Computed values

TiN(111), with a full layer of O in the places of the next N, and H on one O in three, surface O atom (bonded to 3 Ti; 0.1 Å below the adsorbate-free surface's top heavy atom) beside the adsorbed product of the step O-H* + MoO2Cl2 → O-MoO2Cl* + HCl, coverage 1.08 per nm²
functional: r²SCAN on r²SCAN+rVV10 geometries
remark: an idealized termination; the product may have lower forms
ground-state Bader charge of O: -1.19 e
Bader charge on core-ionised O, counting the hole's positive charge: -0.79 e

aqueous [SnCl2(OH)2(H2O)2], octahedral, singlet
functional: ωB97M-V/SMD//B3LYP-D4 with no outer waters
energy of the highest occupied molecular orbital: -10.650 eV
lowest unoccupied molecular orbital (LUMO) energy (state may be diffuse): -0.131 eV
implicit solvation energy: -153.7 kJ mol⁻¹
molecular dipole moment: 13.92 D